Calculated properties

alpha-quartz silicon dioxide, point defect $\mathrm{V_{O}}$, charge -1, spin 1/2, about C1 symmetry, nucleus: O with 2 Si at 1.60 to 1.61 Å, 3.79 Å from the atom with the most spin by DD-PBE0 on HSE06 geometries (remark: a lower, rearranged state exists) -> isotropic ¹⁷O hyperfine coupling a -8.38 MHz, axial ¹⁷O hyperfine coupling b (A∥ = a + 2b) -0.77 MHz, quadrupole coupling eQVzz/h of ¹⁷O -5.65 MHz, net spin on the atom (in its Voronoi cell) 0.021 electrons